DFT results

RPBE run on N impurity at the Sigma 11 (113) symmetric tilt boundary about [11̄0] in fcc Ag, area per solute atom of 0.70 nm² (remark: the same calculation in r2SCAN missed its lab check) finished: ΔE_seg for the lowest-energy segregation site, bulk Ag interstitial reference (negative = attractive) = -0.26 eV